{"compound": "Zr3TiO8", "space_group": "I-42m", "system": "neutral V_{O} (3-fold site), 24-atom supercell, referenced to the pure elements", "method": "PBEsol", "formation energy [eV]": 5.80}
{"compound": "defect chalcopyrite CdAl2Te4", "space_group": "I-4", "system": "neutral Al vacancy (site 1 of 2), 35-atom cell", "method": "HSE06", "remark": "doubtful", "theoretical widest gap near the Fermi level [eV]": 1.120}
{"compound": "B4 magnesium oxide(10-10)", "system": "5.7 Å thick film", "experiment": "MgO (phase not stated): surface energy 1.2 J/m² (single crystal, 77 K, approximate mean effective surface energy to initiate cleavage, pre-cracked and tested at -196 C, double-cantilever beam cleavage)", "method": "SevenNet-l3i5 (machine-learned potential)", "surface energy [J/m2]": 1.19}
{"compound": "CoPdNi(11-20)", "space_group": "P3m1", "system": "3.9 Å thick film", "method": "PBEsol", "density of states within about 0.2 eV of the Fermi level [states/eV per atom]": 1.393, "spin polarisation near the Fermi level [%]": -73.83, "largest spin moment on one atom [μB]": 2.009}
{"compound": "AgCrTe2(11-20)", "space_group": "R3m", "system": "6.2 Å thick film", "method": "r2SCAN", "remark": "doubtful: it includes the strain energy of another functional's geometry", "surface energy [J/m2]": 0.42}
{"compound": "Ti4Ni4SiGe3", "space_group": "P-43m", "method": "PBE0", "remark": "doubtful: it includes the strain energy of another functional's geometry", "energy of mixing from TiNiSi and TiNiGe in the F-43m structure [meV/atom]": 0.089}
{"compound": "BaSrMgTeO6", "space_group": "F-43m", "system": "N_{O}, N doping level: 16.7%", "method": "PBEsol", "theoretical widest gap near the Fermi level [eV]": 0.974, "theoretical gap between filled and empty levels [eV]": 0.000}
{"compound": "chalcopyrite magnesium silicon phosphide(110)", "space_group": "I-42d", "system": "4.1 Å thick film", "method": "HSE06@PBE", "ionization energy [eV]": 6.03}
{"compound": "In3AsSb2", "space_group": "P3m1", "method": "LDA", "remark": "doubtful: it includes the strain energy of another functional's geometry", "formation energy [eV/atom]": -0.12}
{"compound": "InAl2P3", "space_group": "P3m1", "system": "under -2.4% of biaxial strain in the (0001) plane ({111} on the underlying cubic axes)", "method": "PBEsol", "lattice constant a [Å]": 3.866, "lattice constant c [Å]": 9.855}
{"compound": "HfZr2CN2", "space_group": "P-3m1", "method": "PBEsol", "lattice constant a [Å]": 3.239, "lattice constant c [Å]": 7.919, "density [g/cm³]": 9.252, "mean distance to the nearest neighbour [Å]": 2.259, "shortest distance between two atoms [Å]": 2.237}
{"compound": "In2AlGaAs3Sb", "space_group": "Pm", "method": "PET-MAD-S 1.6 (machine-learned potential)", "formation energy [eV/atom]": -0.35}